According to r2SCAN with HSE06 band edges, a W-for-Al substitution in α-AlF3 (remark: spin-orbit coupling matters here, and is left out; less sure for a partly filled d or f shell; the host's gap may be too narrow) has a transition level above valence band (+1/0) of 5.51 eV and a transition level below conduction band (+1/0) of 5.01 eV.
According to transition-state theory on r2SCAN+rVV10, dichlorobis(cyclopentadienyl)hafnium adsorbed on a full inhibitor layer of butanethiol (bound by BuSH → C4H9S* + ½ H2; 6.1 per nm²), less one molecule per cell, on Cu (111), bare (1.48 nm² cell, gas at 10 Pa) (remark: not checked against measurements; with estimated vibrations) has a log10 of the equilibrium fractional coverage by the intact molecule, ignoring reactions (250 °C) of -8.6.
According to PBEsol on r2SCAN+rVV10 geometries, rutile TiO2 with 2 Ga_Ti and 1 V_O per 8-f.u. cell (lowest arrangement found, (110) film clamped to the lattice of IrO2, space group P1, the ideal rutile cell's axes a ≤ b) (remark: not checked against measurements; for one orientation of the dopants) has a mean Born effective charge of Ga along a of 3.20 e, a mean Born effective charge of Ga along b of 3.30 e, a mean Born effective charge of Ga along c of 4.04 e, a mean Born effective charge of Ti along a of 5.60 e, a mean Born effective charge of Ti along b of 5.91 e and a mean Born effective charge of Ti along c of 6.38 e.
At the LAK on r2SCAN geometries level, an O atom (bonded to 1 In, 1 Ga and 1 Zn; 2.89 Å from the defect) at interstitial H (charge +1; as a hydroxyl; nearest metals Ga at 2.4 Å, In at 2.5 Å, Ga at 2.7 Å, Ga at 2.8 Å and In at 3.2 Å) in amorphous indium gallium zinc oxide with an atomic ratio of In:Ga:Zn = 2:2:1 (remark: such values missed their lab check; a learned potential made the glass; the sign means little, as η is near 1) shows a quadrupole coupling C_Q of ¹⁷O of 4.40 MHz.
According to LAK on r2SCAN geometries, an O atom (bonded to 2 In and 1 Ga; 3.87 Å from the defect) at an O vacancy holding two H (charge +2; as one H on metal and a hydroxyl; the missing O was bonded to 1 Ga and 2 Zn; nearest metals Ga at 1.8 Å, Zn at 2.5 Å, Zn at 2.8 Å, In at 3.1 Å and Ga at 3.7 Å) in low-density amorphous structure of InGaZnO4 at 4.75 grams per cubic centimetre (remark: such values missed their lab check; a learned potential made the glass) has a quadrupole coupling C_Q of ¹⁷O of -4.09 MHz.
At the r2SCAN+rVV10//rev-vdW-DF2 level, the surface reaction SiH2I2(a) → SiH2I(a) + I(a) on the Si termination of CoSi2(111) in the presence of 16.1 preadsorbed Si atoms per nm² (1.12 nm² cell) (remark: the same calculation in rev-vdW-DF2 missed its lab check on clean surfaces' barriers) shows an activation barrier from the adsorbed reactant of 0.37 eV, a reverse activation barrier from the separately adsorbed products of 1.64 eV, an energy of the transition state relative to the gas-phase reactant of -0.15 eV and an energy of the transition state less that on the clean surface, both relative to the gas of 0.14 eV.
According to harmonic transition-state theory on RPBE//rev-vdW-DF2, the cyclo[C(CH2CH3)CH2CH2CH2CH](a) → cyclo[C(CH2CH3)CH2CH2CHCH](a) + H(a) step on a NiSi2(111) slab with Si termination has a log10 of the backward rate constant in s⁻¹ (300 °C, per site at unit coverages) of 3.6 and a log10 of the reaction probability per collision from the gas (300 °C) of -14.0.
At the rev-vdW-DF2 level, an ordered monolayer of the sulfonic acid C12H26O3S (R-SO3H → RSO3* + ½ H2, R = dodecyl) on bare Mo(110) (3.58 molecules per nm², 1 per cell) (remark: this kind of calculation missed its lab check; such changes were mostly too negative) shows a change in work function on coating of -2.72 eV.
According to ωB97M-V//ωB97X-D3(BJ), gaseous Sn(hmds) (name: (bis(trimethylsilyl)amido)tin) has a Sn 5p share of the extra electron's orbital in the relaxed anion of 93 %, a N 2p share of the extra electron's orbital in the relaxed anion of 5 % and a root-mean-square radius of the extra electron's orbital in the relaxed anion of 2.2 Å.
According to transition-state theory on r2SCAN+rVV10, the reaction [C6H17NSi2]H* + Hf(NMe2)4 → [C6H17NSi2]Hf(NMe2)3* + HNMe2 (Hf(NMe2)4 = tetrakis(dimethylamido)hafnium) at a full inhibitor layer of hexamethyldisilazane (bound by SiMe3(NHSiMe3) → Si2C6H18N* + ½ H2; 2.0 per nm²) on bare W(110) (1.48 nm² cell, gas at 10 Pa) (remark: not checked against measurements; with estimated vibrations) has a log10 of the net rate per site in s⁻¹, ignoring competing reactions (150 °C) of -6.9, a log10 of the net rate per site in s⁻¹, ignoring competing reactions (250 °C) of -6.9 and a log10 of the net rate per site in s⁻¹, ignoring competing reactions (350 °C) of -6.8.
At the r2SCAN+rVV10 level, calcium and hafnium co-doped zinc blende GaN, 4.17 at.% Ca and 4.17 at.% Hf on the cation sublattice (stress-free, one quasi-random Ga44Ca2Hf2N48 cell) (remark: not checked against measurements) shows an energy relative to the wurtzite phase of 34.2 meV per formula unit.
According to r2SCAN+rVV10, one Ta atom on free-standing monolayer h-BN with a single B vacancy whose 3 rim atoms are replaced by O (remark: not checked against measurements; a trap on the path costs more to leave; assumes that the spin changes freely) has a barrier to pass through the sheet from where it lands of 0.90 eV.
At the CCSD(T)//PBE0-D3(BJ) level, the gas-phase reaction SiH2(NMe2)2 → SiH(NMe2) + HNMe2 (remark: not checked against measurements) shows a reaction enthalpy at 298 K of 206.2 kJ/mol.
According to r2SCAN-D4//ωB97X-D3(BJ), the vapor-phase elimination of atomic H from AlH2 to give AlH (remark: not checked against measurements) has a bond dissociation energy at 0 K of 2.31 eV.
At the r2SCAN+rVV10 level, one H2O molecule in SiO2 with an amorphous structure (at one cell's lowest site, centred 2.94 Å from the nearest atom of the undisturbed glass, closest contact H to O 2.23 Å, at rest) (remark: a learned potential made the glass) shows a Bader charge of the molecule of 0.00 e, a longest bond length in the molecule of 0.969 Å, a largest displacement of an atom of the glass of 0.10 Å and a strain energy of the glass of 0.05 eV.
According to transition-state theory on HSE06-D3(BJ)//r2SCAN+rVV10, the reaction [C5H7O2]* + MoCl5 → Cl* + [C5H7O2]MoCl4* at a full inhibitor layer of acetylacetone (enol) (bound by Hacac + OH* → C5H7O2* + H2O; 3.1 per nm²) on a-Ta2O5 (4.7 OH/nm²) (1.27 nm² cell, gas at 10 Pa) (remark: not checked against measurements; a higher saddle may lie on the way; an unconfirmed saddle; one patch of a glass that a learned potential made; the slab has a lower form; with estimated vibrations) has a log10 of the rate constant of the reaction from the adsorbed state in s⁻¹ (400 °C) of 1.9.
According to HISS, extra H atom at an interstitial site near the amorphous Hf0.5Zr0.5O2/amorphous SiO2 interface (1.3 Å into the amorphous SiO2 from interface 1, bonded to 1 O at charge +1, bonded to 1 Si at charge -1, Fermi level at the VBM of amorphous Hf0.5Zr0.5O2, against H2 molecules) (remark: one site in one model; its depth differs with its charge; not checked against measurements) has a formation energy (charge -1) of 4.85 eV.
At the r2SCAN on r2SCAN+rVV10 geometries level, one Ne atom in porous carbon-doped oxide (SiCOH) with a methyl-to-silicon ratio of 2:3 (Si27C18O45H54 supercell) (at one cell's lowest site, centred 2.98 Å from the nearest atom of the undisturbed glass, closest contact Ne to H 2.98 Å) (remark: not checked against measurements; the glass is a bond-switching model) shows a solution energy (from the free gas, negative if bound) of -0.05 eV.
According to r²SCAN, an O atom (neighbours In at 2.12 Å (which has 5 O), In at 2.13 Å (5 O), In at 2.21 Å (5 O), In at 2.44 Å (6 O); 1.59 Å from the defect) at an O vacancy (charge +2; the missing O was bonded to 3 In; nearest metals In at 2.3 Å, In at 2.4 Å, In at 2.5 Å, In at 2.8 Å and Ga at 3.7 Å) in In-Ga-O in the amorphous phase (In:Ga at. ratio 3:1) (remark: such values missed their lab check; a learned potential made the glass) has a quadrupole coupling C_Q of ¹⁷O of -2.79 MHz and a field-gradient asymmetry η of 0.21.
According to r²SCAN, interstitial Ge in amorphous Al2O3 (charge +2, mean over cells' lowest sites) (remark: this method missed its lab check; a learned potential made the glass) has a distance from Ge to its nearest atom of 1.86 Å.
At the harmonic transition-state theory on RPBE//rev-vdW-DF2 level, the surface reaction Ru(cyclo[C(CHCH3)CHCHCHCH])_ads → Ru_ads + cyclo[C(CHCH3)CHCHCHCH]_ads on Ru(10-11) shows a log10 of the forward rate constant in s⁻¹ (200 °C) of 7.8, a log10 of the forward rate constant in s⁻¹ (300 °C) of 8.7, a log10 of the forward rate constant in s⁻¹ (400 °C) of 9.3 and a log10 of the backward rate constant in s⁻¹ (300 °C, per site at unit coverages) of 8.1.
At the RPBE//rev-vdW-DF2 level, the reaction SiF(CH3)3* → Si(CH3)3* + F* on Ir(111) shows an energy of the transition state relative to the gas-phase reactant of 1.99 eV.
According to RPBE ΔSCF on r2SCAN+rVV10 geometries, a surface Ru atom (bonded to 6 Al and 4 Ru, and to Cl of the adsorbate; level with the adsorbate-free surface's top heavy atom; one of 3 alike) beside reacted WCl6 (split into Cl4W (on Al and Ru) and 2 × Cl (on Al and Ru)) on pristine RuAl (110) facet (coverage 1.00 per nm²) (remark: its lab check passed, but had no case like this; other products may be lower) has a core-level Ru 3d5/2 binding-energy shift (relative to the substrate's own line) of 0.00 eV.
At the PBEsol (partly with r2SCAN force constants) + T-matrix and Boltzmann transport level, a Zr-for-Ga substitution in alpha-Ga2O3 (charge +1, no free-carrier scattering, 1e20 defects/cm³, averaged over directions) (remark: the same calculation in r2SCAN missed its lab check on dopants that give free carriers) shows a lattice thermal conductivity at 300 K (with only the defect's mass change) of 15.1 W/(m K).
According to GGA-PBEsol, polar orthorhombic (Pca21) Hf0.5Zr0.5O2 with Ce on 12.5% of the cation sites ((111) film at -2% biaxial strain, one quasi-random Hf14Zr14Ce4O64 cell) (remark: not checked against measurements) has a mean static permittivity (at fixed strain) of 26.5, a static permittivity normal to the film (at fixed strain) of 27.7, a mean optical permittivity of 5.67, a static permittivity along the long axis a (at fixed strain) of 22.5, a static permittivity along b (at fixed strain) of 27.5 and a static permittivity along the polar axis c (at fixed strain) of 29.4.
According to r²SCAN, the hcp Ru(0001) / 2 atomic planes of bcc Ta(110) / hcp Ru(0001) junction (listed from the bottom up, matched at 11:9:11 surface cells, strained by up to 0.1%, each crystal's close-packed rows turned from the last one's by 5° then 5°) (remark: an idealized interface) has an interlayer spacing (between the lower Ru and the Ta) of 2.27 Å and a shortest Ru-Ta distance (between the lower Ru and the Ta) of 2.58 Å.
At the LAK on r2SCAN geometries level, a Ga atom (bonded to 4 O; 3.43 Å from the defect) at an O vacancy (charge 0; the missing O was bonded to 3 Ga; nearest metals Ga at 1.5 Å, Ga at 1.6 Å, Ga at 2.2 Å, Ga at 3.4 Å and Ga at 3.7 Å) in Ga-Zn-O in the amorphous phase (Ga:Zn at. ratio 5:1) (remark: such values missed their lab check; a learned potential made the glass) shows a quadrupole coupling C_Q of ⁷¹Ga of -18.2 MHz.
At the GGA-PBEsol level, substitutional S on Al sites at the Σ3 (112)[1-10] STGB in CsCl-structured NiAl (1.24 solute atoms per nm²) (remark: not checked against measurements) shows a segregation energy from the same sort of site in bulk NiAl (negative if bound) (most stable site) of -0.75 eV.
At the DLPNO-CCSD(T)/CBS//B3LYP-D4 plus ωB97M-V/SMD solvation level, Si–Cl bond cleavage in SiH3-Cl via acid hydrolysis with H3O⁺ in water (3 further explicit waters, etchant at 1 mol/L, associative path) (remark: this method missed its lab check; the change with temperature is unreliable; probably too high, as the hydronium must stay beside the bond) shows a log10 of the Eyring rate per bond in s⁻¹ (80 °C, 1 mol/L of etchant) of 0.6 and a log10 of the Eyring rate per bond in s⁻¹ (160 °C, 1 mol/L of etchant) of 1.2.
According to HSE06 on r2SCAN+rVV10 geometries, vacancy-compensated Ca-doped Pca2₁ Hf0.5Zr0.5O2, Ca on 3.12% of cation sites and vacancies on 1.56% of O sites ((001) film at 0% biaxial strain, one quasi-random Zr16Hf15CaO63 cell, uniform polarization reversal with oxygen crossing the cation planes, through Pbcm) has a calculated band gap (at the transition state) of 4.88 eV.
According to r²SCAN, an extra O atom in amorphous Ta36Si14N50 (in one cell, at the highest saddle of the easiest endless path, with nearby atoms Si 1.80, Si 1.86, Ta 2.11, Ta 2.17 Å away) (remark: a learned potential made the glass) has a Bader charge of O of -1.63 e, a rough partial volume of O of 4.7 Å³ and a largest displacement of a host atom (one of Ta) of 0.54 Å.
At the r2SCAN+rVV10 level, Fe in place of Ti paired with a vacancy of O at the head-to-tail 90° domain wall on (101) in tetragonal PbTiO3 (charge +1, defect at (0.5, 0.5, 0.5) and (0.5, 0, 0.5) of the non-polar parent's cell, one defect per 89 Å² of wall) (remark: not checked against measurements; a lower bound) shows a barrier for the same area of wall without the defect of 0.043 eV.